{"compound": "NiAu2F8", "space_group": "P21/c", "method": "HSE06", "ε_inf": 2.73, "refractive index": 1.65, "birefringence magnitude": 0.210, "sub-bandgap reflectance": 0.060, "α_el [Å³ per formula unit]": 13.2}